First-principles data

According to DFT (PBEsol), hexagonal Hf4Ni3 (space group P6/mmm) has a lowest optical phonon at the zone centre (negative if imaginary) of 80.24 cm⁻¹.
According to TASK, Y2Cu4Bi5 (space group I4/mmm) has a density of states within about 0.4 eV of the Fermi level of 0.296 states/eV per atom.
According to r2SCAN meta-GGA, orthorhombic AsIn6S4 (space group Cmcm) (remark: doubtful: it relaxed to a cell whose proportions differ from the given one's by over 8%) has a volume of 27.1 Å³/atom.
According to TPSS, monoclinic AsSnTe3 (space group P21/m) has a reflectance at 589 nm of 56.18 %, a refractive index at 589 nm of 4.082, an extinction coefficient at 589 nm of 3.382, a refractive index at 193 nm of 0.850 and an extinction coefficient at 193 nm of 1.910.
According to MACE-MPA-0 (machine-learned potential), A15 V3Si (space group Pm-3n) (+1.5% shear strain between [110] and [001]) has an energy relative to the unstrained cell of 0.661 meV/atom and a shear stress of 1.114 GPa.
At the DFT (PBEsol) level, tetragonal CrLi2O4Rb (space group I-42m) (non-spin-polarized) shows a volume of 13.0 Å³/atom.
According to DFT (PBEsol), cubic IrTa7 (space group Im-3m) has a Poisson's ratio (Hill average) of 0.381, a longitudinal speed of sound in a polycrystal of 4.156 km/s, a transverse speed of sound in a polycrystal of 1.821 km/s and an elastic Debye temperature of 238.1 K.
According to vdW-DF-C09, NaCaCoH6 (space group F-43m) has a volume of 9.1 Å³/atom.
According to vdW-DF-cx, Ca2LaPt2PdGa3 (space group Amm2) (remark: doubtful: it includes the strain energy of another functional's geometry) has an energy of formation of -0.87 eV/atom.
According to AM05, orthorhombic Nb3Ni4Ru5 (space group Pmmm) has a density of states within about 0.4 eV of the Fermi level of 0.865 states/eV per atom.
At the r2SCAN meta-GGA level, tetragonal KMgRbSnTe4 (space group P4222) shows a hole mass (harmonic mean over directions) of 0.936 m_e and an energy relative to the I222 order of 71.56 meV/atom.
According to MGGAC, CsTiSe2 (space group C2/c) (-3% biaxial strain in the (100) plane) has a largest spin moment on one atom of 0.908 μB.
According to PET-MAD-S 1.6 (machine-learned potential), hexagonal C2GePTi4 (space group P-6m2) has a lowest optical phonon at the zone centre (negative if imaginary) of 101.1 cm⁻¹.
According to r2SCAN meta-GGA, rhombohedral Ga5In2P7 (space group R3m) (+4.5% uniaxial deformation along [0001]) has a mean electron mass of 0.10 m_e.
At the r2SCAN meta-GGA level, ε-Ti2N (space group P42/mnm) (-2.4% biaxial strain in the (100) plane) shows an energy relative to the unstrained cell of 14.07 meV/atom and a mean in-plane stress, positive in tension of -7.824 GPa.
At the DFT (PBEsol) level, orthorhombic Co2Ni (space group Pnma) shows a net moment of 1.28 μB/atom.
According to PET-OMAD-S (machine-learned potential), orthorhombic Ge2HfNi (space group Pmn21) (biaxially strained by -1.5% in the (100) plane) has a volume of 15.4 Å³/atom.
According to HSE06 hybrid DFT, VAg4 (space group C2/m) (remark: doubtful: it includes the strain energy of another functional's geometry) has an energy of formation of 0.10 eV/atom.
At the SevenNet-0 (machine-learned potential) level, tetragonal MoTi7 (space group P4/mmm) (remark: doubtful: it relaxed to a cell whose proportions differ from the given one's by over 8%) shows an elastic constant C44 of 21.41 GPa, a Poisson's ratio (Hill average) of 0.427, a longitudinal speed of sound in a polycrystal of 5.166 km/s, a transverse speed of sound in a polycrystal of 1.849 km/s and an elastic Debye temperature of 244.3 K.
At the PET-OMat-S (machine-learned potential) level, hexagonal AlC2Mo3 (space group P63/mmc) shows an elastic constant C44 of 121.3 GPa, a Poisson's ratio (Hill average) of 0.287, a longitudinal speed of sound in a polycrystal of 6.798 km/s, a transverse speed of sound in a polycrystal of 3.716 km/s and an elastic Debye temperature of 532.8 K.
At the rev-vdW-DF2 level, monoclinic PtS6TiV (space group Cm) shows an energy of formation of -0.94 eV/atom.
According to r²SCAN+rVV10, MnCu5As (space group P4/mmm) (at 20 GPa) has a density of states within about 0.2 eV of the Fermi level of 0.439 states/eV per atom, a spin polarisation near the Fermi level of -21.25 % and a largest spin moment on one atom of 3.875 μB.
According to PET-OMat-S (machine-learned potential), trigonal Hf3In2N4 (space group P-3m1) has a shear modulus (Hill average) of 61.58 GPa, a Young's modulus (Hill average) of 160.4 GPa, an elastic constant C11 of 283.8 GPa, an elastic constant C12 of 83.40 GPa, an elastic constant C13 of 56.91 GPa and an elastic constant C33 of 258.8 GPa.
According to rev-vdW-DF2, rhombohedral VTe2 (vanadium ditelluride) (space group R3m) (at 1 gigapascals) has a net moment of 0.27 μB/atom.